When aluminum- and titanium-doped Pca2_1 Hf$_{0.5}$Zr$_{0.5}$O$_{2}$ with the two dopants on 12.5% and 6.25% of the cation sites respectively and 3.12% of the O sites vacant for charge compensation (stress-free, one quasi-random Hf13Zr13Al4Ti2O62 cell, uniform polarization reversal with the polar and spacer layers swapping roles) is calculated with r²SCAN+rVV10 (remark: a more distorted form of the stress-free polar phase is lower), the V‡ per cation site is 32.78 Å3 and the calculated electronic band gap (at the transition state) is 3.48 eV.

When tetragonal (P42/nmc) ZrO2 with Sc on 6.25% of the cation sites and compensating vacancies on 1.56% of the O sites (clamped to the polar phase's (001) plane at -1% biaxial strain, in its own lowest orientation, one quasi-random Zr30Sc2O63 cell) is calculated with r²SCAN+rVV10, the volume per cation is 33.22 Å3 and the average in-plane stress (positive = tensile, negative = compressive) is -2.3 GPa.

We ran r²SCAN+rVV10 on wurtzite-structure GaN with 50% of its cation sites occupied by In (stress-free, one quasi-random Ga24In24N48 cell, lowest unconstrained path found for polarization reversal in 48 formula units) and found that its V‡ per cation site is 27.19 Å3, its c/a (TS) is 1.641 and its calculated electronic band gap (at the transition state) is 0.90 eV.

We ran r²SCAN+rVV10 on antipolar Pbca-Hf$_{0.5}$Zr$_{0.5}$O$_{2}$ with 12.5% of the host cations replaced by erbium and 3.12% of the oxygen sites left vacant to compensate (stress-free, one quasi-random Hf14Zr14Er4O62 cell) and found that its volume per cation is 34.03 Å3.